Simulation summary

compound	functional	remark	ΔE_elec of reaction [eV]	reaction Gibbs energy at 200 °C with all gaseous species at partial pressures of 1 bar [eV]	reaction Gibbs energy at 300 °C with all gaseous species at partial pressures of 1 bar [eV]	reaction Gibbs energy at 400 °C with all gaseous species at partial pressures of 1 bar [eV]
reaction 5/2 [Al(N(CH3)2)3]2(g) + [NiCl2]2(g) → Ni2Al3(s) + 2 Al(N(CH3)2)Cl2(g) + 13/2 HN(CH3)2(g) + 13/2 CH3NCH2(g)	r²SCAN+rVV10//rev-vdW-DF2	this method missed its lab check, putting depositions too far uphill	8.16	-1.74	-3.64	-5.52